(0001) surface of β-Si3N4 with 6.0 NH2 nm⁻² and 6.0 NH nm⁻², etch step (*N)2(*NH)Si(NH2) + HF(g) + H2O(g) → (*N)(*NH)SiF(NH2) + *NH + H2O(g) (HF breaking the Si-N back bond (to *N), with H2O as the proton's relay), surface unit cell of 1.50 nm²
functional: r²SCAN+rVV10
remark: this method missed its lab check on barriers
E_a from the adsorbed state: 2.33 eV
E_TS relative to the separated reactants: 0.82 eV
reverse activation barrier relative to the adsorbed products: 0.83 eV

clean Ni(111), ordered monolayer of the phosphonic acid C7H9O3P (R-PO(OH)2 → RPO3H* + ½ H2, R = benzyl), 3.21 × 10¹⁴ molecules/cm², 1 per cell
functional: optB88-vdW on rev-vdW-DF2 geometries
remark: not checked against measurements; uncertain by about 0.2 μB
FM slab spin moment difference, coated minus uncoated: 0.2 μB per molecule

SiH3I on the Sc/Si-terminated ScSi(010) surface (c < a < b setting)
functional: detailed balance with unit sticking on optB88-vdW//rev-vdW-DF2
remark: the same calculation in rev-vdW-DF2 missed its lab check on binding energies; a pose with a barely broken bond is lower; some starts fell apart, so it may be short-lived
desorption rate constant at 200 °C, log10(k/s⁻¹): -4.1
desorption rate constant at 300 °C, log10(k/s⁻¹): -0.6
desorption rate constant at 400 °C, log10(k/s⁻¹): 1.9

NH2 adsorbed on Ir(111) precovered with 2.5 Me-amd per nm², 1.61 nm² cell, Me-amd: N,N'-dimethylacetamidinate
functional: RPBE//rev-vdW-DF2
remark: the same calculation in rev-vdW-DF2 missed its lab check on clean surfaces; the clean surface's cell may differ in width
change in adsorption energy relative to the clean surface (positive = weaker binding): 0.21 eV

NbP in I41md, NbAs-type structure, in shear on (001) along [110], other stresses relaxed
functional: PBEsol
shear component of the Cauchy stress at an imposed shear strain of 21%: 17.1 GPa
shear component of the Cauchy stress at an imposed shear strain of 24.5%: 16.5 GPa

intermediate of the gas-phase ligand exchange Hf(N(CH3)2)3Cp + AlH3 → HfH(N(CH3)2)2Cp + AlH2(N(CH3)2), spin singlet, original and newly formed bonds coexisting
functional: ωB97X-D3(BJ)
entropy relative to the separated reactants at 298 K and 1 bar: -190.9 J/(mol K)
d(Hf–Al) of the additional bond between the reactants: 3.03 angstrom
Mayer bond order (MBO) of the additional Hf–Al bond linking the reactants: 0.21
q_Hirshfeld (first reactant fragment): 0.17 e

transfer of one H atom from adsorbed cyclo[C(CH)CCHCHCH] to the surface, giving cyclo[C(CH)CCCHCH]*, on the aluminum-terminated (10-11) facet of Ni2Al3
functional: r²SCAN+rVV10//rev-vdW-DF2
remark: the same calculation in rev-vdW-DF2 missed its lab check
forward activation barrier from the adsorbed reactant: 1.41 eV

aqueous cleavage of the Si-O bond of Si(C(CH3)3)(OH)2-OSiH3 (a cluster model of a low-k film or a silane's monolayer) by H3PO4, 3 extra explicit H2O, [etchant] = 1 M, associative pathway
functional: r²SCAN-D4/SMD//B3LYP-D4
remark: this method missed its lab check; the change with temperature is unreliable
per-bond log10 TST rate (rate in s⁻¹) for 1 M etchant at T = 80 °C: -3.0
per-bond log10 TST rate (rate in s⁻¹) for 1 M etchant at T = 160 °C: -2.2

α-aluminium oxide, C-La pair (C_O–La_Al), charge -1, spin 1/2, about C1 symmetry, nucleus: Al with 5 O at 1.84 to 2.07 Å and 1 C at 1.91 Å, 1.91 Å from the atom with the most spin
functional: PBEsol on HSE06 geometries
remark: the isotropic part lacks core polarization
isotropic component of the aluminum-27 hyperfine interaction: -35.5 MHz
²⁷Al anisotropic hyperfine constant b (A∥ = a + 2b): 2.24 MHz

wurtzite zinc monoxide, substitutional Pt impurity at the Zn site, N↑ − N↓ equivalent to 1 μB at q = +1 and 0 μB at q = 0
functional: r2SCAN
remark: the spin is unsure
mass-weighted displacement ΔQ between charge states +1 and 0: 3.34 amu^½ Å
largest atom displacement on changing charge state, +1/0: 0.32 angstrom

antipolar orthorhombic (Pbca) Hf0.5Zr0.5O2 with Sr on 6.25% of the cation sites and compensating vacancies on 3.12% of the O sites, clamped to the polar phase's (001) plane at 0% biaxial strain, in its own lowest orientation, one quasi-random Hf15Zr15Sr2O62 cell
functional: r²SCAN+rVV10
effective coordination number (ECN) of Sr: 6.1
mean bond distance of Sr to its bonded neighbours: 2.467 angstrom
effective coordination number (ECN) of Hf: 6.6
mean bond distance of Hf to its bonded neighbours: 2.127 angstrom
effective coordination number (ECN) of Zr: 6.5
mean bond distance of Zr to its bonded neighbours: 2.145 angstrom

HNMe2 adsorbed on bare tetragonal SrTiO3(001), TiO2-ended, undissociated, 0.83 molecules/nm²
functional: ωB97M-V//r²SCAN+rVV10
remark: the real surface's reconstruction is left out
energy of adsorption, negative when adsorption is favorable: -1.63 eV